Q: What does HSE06 hybrid DFT give for the (010) surface of MgZn2Te3 (Cc) (13.2 Å film)?
A: The ionization potential (IP) is 5.86 eV.

Q: What does DFT-LDA give for the neutral point defect Ge_{Si} (site 3 of 8) in GeSi₈C (Cm) (supercell of 60 atoms)?
A: The calculated E_LUMO − E_HOMO is 0.000 eV.

Q: What does HSEsol give for a neutral Ti vacancy (site 2 of 3) in Ti4Ni2P3 (Amm2) (36-atom cell)?
A: The density of states within about 0.4 eV of the Fermi energy is 0.407 states/eV per atom.

Task: estimate the r2SCAN meta-GGA result for a film with its surfaces parallel to the (100) planes of Zn₂Rh₂Mg (thickness ≈ 14 Å, indices referred to the ordered cell, Al substituted for the outermost Zn).
Answer: workfunction 4.28 eV

Q: What does rev-vdW-DF2 give for ordered Ta₀.₂₅Nb₀.₇₅C (Pm3̄m) (remark: doubtful: it includes the strain energy of another functional's geometry)?
A: The mixing energy relative to NbC and TaC in the Fm3̄m structure is -0.234 meV atom⁻¹.

Task: estimate the HSE06 hybrid DFT result for the (11-20) surface of HfTeH2 (R3m) (10.6 Å film).
Answer: ionization potential (IP) 5.14 eV

Task: estimate the HSE06 hybrid DFT result for RbBeI3 (C2/m).
Answer: volume per atom 41.4 Å^3/atom

Q: What does MS1 give for an isolated sheet of ordered GeS₀.₃₇₅Se₀.₃₇₅Te₀.₂₅ (Cm) (thickness of 2 layers) (remark: doubtful)?
A: The ionization potential (IP) is 4.45 eV.

Task: estimate the DFT (PBEsol) result for ordered CsRb₂Au₃Sb₁.₅As₀.₅ (Pm) (remark: doubtful).
Answer: hole effective mass mh* harmonically averaged over directions 0.491 m₀

Task: estimate the DFT (PBEsol) result for Ag substituting for Ir (site 2 of 2) in WFeIr6 (P4/mmm) (1 in 24).
Answer: substitutional energy 1.65 eV

Task: estimate the r2SCAN meta-GGA result for the (100) ZnHg₂O₃ surface (Cmc2₁) (5.3-Å-thick slab).
Answer: specific surface energy 0.56 J/m^2

Task: estimate the r2SCAN meta-GGA result for the point defect Gd_{Mo} in A15 Mo₃Si (site fraction 1/24).
Answer: density of states within about 0.4 eV of the Fermi energy 0.468 states/eV per atom, DOS spin polarization near EF -1.51 %, total spin magnetic moment of the cell 6.917 μ_B and maximum spin magnetic moment on a single atom 6.964 μ_B

Task: estimate the HSE06 hybrid DFT result for Zn₂CdTe₃ (Imm2).
Answer: calculated direct gap Eg,dir 1.851 eV

Q: What does HSE12s+SOC give for the (010) CoLaC surface (P2₁/c) (9.3-Å-thick slab)?
A: The calculated bandgap energy is 0.00 eV.

Task: estimate the optB88-vdW result for Sn₂Ni₃CuAu (P1).
Answer: density of states within about 0.4 eV of the Fermi energy 0.665 states/eV per atom

Q: What does MS-PBEl give for Al₃PdLa₃Si₂ (P31m)?
A: The density of states within about 0.4 eV of the Fermi energy is 0.458 states/eV per atom.

Q: What does HSEsol+SOC give for the (001) LaBrI₂ surface (P2₁/m) (22.5-Å-thick slab)?
A: The calculated direct gap Eg,dir is 3.270 eV.

Q: What does revPBE0 give for the point defect Bi_{Sb} (site 4 of 6) in GaIn₅Sb₆ (Cm) (site fraction 1/18)?
A: The calculated width of the largest electronic gap close to EF is 0.604 eV and the calculated E_LUMO − E_HOMO is 0.604 eV.

Q: What does HSE06 hybrid DFT give for HfCaSb₂ (R3̄m)?
A: The calculated bandgap energy is 0.00 eV.

Q: What does SevenNet-0+D3(BJ) (machine-learned potential) give for AgBa₂LiP₂ (P6̄m2)?
A: The bulk elastic modulus is 54 GPa.

Task: estimate the r2SCAN meta-GGA result for the neutral point defect Nᵢ in PtRh₃ (Pm3̄m) (supercell of 32 atoms).
Answer: density of states within about 0.4 eV of the Fermi energy 1.439 states/eV per atom

Task: estimate the DFT (PBEsol) result for monoclinic V₆C₅ (C2/m).
Answer: bulk elastic modulus 255 GPa

Task: estimate the DFT-LDA result for the (110) ZnCuLaMg surface (F4̄3m) (12.2-Å-thick slab) (remark: doubtful: it includes the strain energy of another functional's geometry).
Answer: specific surface energy 1.11 J/m^2

Q: What does SevenNet-l3i5+D3(BJ) (machine-learned potential) give for the point defect Ca_{Na} in NaC₂O₂ (P2₁/c) (site fraction 1/8)?
A: The substitutional energy is -2.44 eV.